Q: What does RPBE give for a Σ59 (553) symmetric [1-10] tilt boundary in fcc iridium (remark: not checked against measurements)?
A: The work of separation into two free surfaces is 3.24 J/m2.

Q: What does r2SCAN give for the Σ17 (334)[1-10] symmetric tilt grain boundary in CsCl-type IrAl (remark: not checked against measurements)?
A: The work of separation into two free surfaces is 3.48 J/m2.

Task: estimate the RPBE result for the Σ9(552)/(-1-12)[1-10] asymmetric tilt grain boundary of fcc rhodium (remark: not checked against measurements).
Answer: work of separation into two free surfaces 3.02 J/m2

Q: What does r2SCAN give for the Σ53 (6-41)[11-2] symmetric tilt grain boundary in fcc Al (remark: not checked against measurements)?
A: The work of separation into two free surfaces is 1.65 J/m2.

Q: What does RPBE give for hcp Re (11-21)[1-100] symmetric tilt grain boundary (remark: not checked against measurements)?
A: The work of separation into two free surfaces is 6.21 J/m2.

Q: What does RPBE give for the (32-54) twin boundary of WC-structured MoP (remark: not checked against measurements)?
A: The work of separation into two free surfaces is 2.17 J/m2.

Task: estimate the RPBE result for CsCl-type NiAl(110) with 3.4 Cl/nm² at its interface with another CsCl-type NiAl(110) (layers listed bottom to top, close-packed directions aligned) (remark: the same calculation in r2SCAN missed its lab check; an idealized interface; a lower structure may exist).
Answer: separation energy per unit area at the weakest plane 1.39 J/m2

Task: estimate the RPBE result for the Σ51 (1 1 10)[1-10] symmetric tilt grain boundary in bcc W (remark: not checked against measurements).
Answer: work of separation into two free surfaces 5.38 J/m2

Q: What does RPBE give for the Σ39 (752)[-111] symmetric tilt grain boundary in fcc Cu (remark: not checked against measurements)?
A: The work of separation into two free surfaces is 1.93 J/m2.

Task: estimate the PBEsol result for the VSi2/O/VSi2 stack ((0001)-oriented C40 leads, 2.8 O atoms/nm²) (layers listed bottom to top, close-packed directions aligned) (remark: the same calculation in r2SCAN missed its lab check; an idealized interface).
Answer: separation energy per unit area at the weakest plane 3.28 J/m2

Task: estimate the PBEsol result for the (10-17)[1-210] symmetric tilt grain boundary in hcp Ru (remark: not checked against measurements).
Answer: work of separation into two free surfaces 4.92 J/m2

Task: estimate the PBEsol result for the symmetric Σ17 (410) tilt boundary about [001] in rock-salt-structured ZrN (remark: not checked against measurements).
Answer: work of separation into two free surfaces 1.69 J/m2

Task: estimate the RPBE result for hcp Os (30-32)[1-210] symmetric tilt grain boundary (remark: not checked against measurements).
Answer: work of separation into two free surfaces 4.87 J/m2

Q: What does r2SCAN give for the Σ5 (310)[001] symmetric tilt grain boundary in fcc Ag (remark: not checked against measurements)?
A: The work of separation into two free surfaces is 1.64 J/m2.

Task: estimate the r2SCAN result for the bcc Mo(110)/O/bcc Mo(110) junction with 44.5 O atoms per nm² (layers listed bottom to top, close-packed directions aligned) (remark: this method missed its lab check; an idealized interface; the parted faces rebuild; a lower structure may exist).
Answer: separation energy per unit area at the weakest plane 0.92 J/m2

Task: estimate the RPBE result for the (214) TB in C11b MoSi2 (remark: not checked against measurements).
Answer: work of separation into two free surfaces 2.64 J/m2

Q: What does PBEsol give for the Σ35 (513)[11-2] symmetric tilt grain boundary in diamond-cubic Ge (remark: not checked against measurements)?
A: The work of separation into two free surfaces is 1.99 J/m2.

Q: What does PBEsol give for the (101) twin boundary in monoclinic ZrO2 (remark: not checked against measurements; a lower structure may exist)?
A: The work of separation into two free surfaces is 2.69 J/m2.

Q: What does PBEsol give for the NbSi2/Cl/NbSi2 stack ((0001)-oriented C40 leads, 6.7 Cl atoms/nm²) (layers listed bottom to top, close-packed directions aligned) (remark: the same calculation in r2SCAN missed its lab check; an idealized interface; the parted faces rebuild)?
A: The separation energy per unit area at the weakest plane is 0.64 J/m2.

Task: estimate the PBEsol result for the (301)[010] symmetric tilt grain boundary in rutile TiO2 (remark: not checked against measurements; may depend on the cell's size).
Answer: work of separation into two free surfaces 1.84 J/m2

Task: estimate the r2SCAN result for the Σ21 (4-21)[11-2] symmetric tilt grain boundary in rock-salt TiN (remark: not checked against measurements).
Answer: work of separation into two free surfaces 2.84 J/m2

Q: What does HSE06 give for the Σ43 (335)[1-10] symmetric tilt grain boundary in diamond-cubic C (remark: not checked against measurements)?
A: The work of separation into two free surfaces is 8.60 J/m2.

Q: What does r2SCAN give for the Σ21 (4-21)[11-2] symmetric tilt grain boundary in CsCl-type RhAl (remark: not checked against measurements)?
A: The work of separation into two free surfaces is 3.04 J/m2.

Task: estimate the PBEsol result for the (30-31) twin boundary of WC-structured TaN (remark: not checked against measurements; the cut leaves faces that lie above the crystal's plain ones).
Answer: work of separation into two free surfaces 4.12 J/m2

Q: What does r2SCAN give for hcp Ti (11-27)[1-100] symmetric tilt grain boundary (remark: not checked against measurements; r2SCAN puts another bulk phase lower; a lower structure may exist; the work of separation may be too high; may not be converged; the cut leaves faces that lie above the crystal's plain ones; may depend on the cell's size; the boundary is a wide layer)?
A: The work of separation into two free surfaces is 3.56 J/m2.

Task: estimate the RPBE result for a junction of two Cu3Au-type Al3Sc(111) electrodes separated by a layer of B with an areal density of 8.1 atoms nm⁻² (bottom layer named first, in-plane close-packed rows parallel, upper lead aligned with lower lead) (remark: the same calculation in r2SCAN missed its lab check; an idealized interface; a lower structure may exist).
Answer: separation energy per unit area at the weakest plane 1.90 J/m2

Task: estimate the r2SCAN result for the (411) twin boundary in rutile SnO2 (remark: not checked against measurements; a lower structure may exist; the cut leaves faces that lie above the crystal's plain ones).
Answer: work of separation into two free surfaces 1.88 J/m2

Q: What does r2SCAN+rVV10 give for the coincidence interface of Si-terminated CoSi2(111) with Al-terminated α-Al2O3(0001) (near-coincidence 7:4 cell, rotated through 19.1°, Al2O3 layer under 4.5% and 4.5% in-plane strain) (remark: the same calculation in r2SCAN missed its lab check; an idealized interface; the partner is strained, as a thick film wouldn't be; a thicker oxide gives another form and work of separation)?
A: The W_sep for adhesive failure, both faces keeping their interfacial atoms is 1.20 J/m2.

Task: estimate the RPBE result for the (10-14)[1-210] symmetric tilt grain boundary in AlB2-type TiB2 (remark: not checked against measurements).
Answer: work of separation into two free surfaces 4.62 J/m2

Q: What does RPBE give for the Σ9 (114)[1-10] symmetric tilt grain boundary in CsCl-type RuAl (remark: not checked against measurements)?
A: The work of separation into two free surfaces is 3.27 J/m2.

Q: What does r2SCAN give for the Ir2Si-terminated MnP-type IrSi(101) / 7.3 Cl atoms per nm² / Ir2Si-terminated MnP-type IrSi(101) junction (layers from bottom to top, close-packed rows in parallel, the two leads related by a twin) (remark: this method missed its lab check; an idealized interface; the parted faces rebuild)?
A: The separation energy per unit area at the weakest plane is 0.60 J/m2.

Q: What does PBEsol give for the Σ83 (735)[11-2] symmetric tilt grain boundary in fluorite CoSi2 (remark: not checked against measurements; may include another fault beside the boundary; a lower structure may exist; may depend on the cell's size)?
A: The work of separation into two free surfaces is 3.06 J/m2.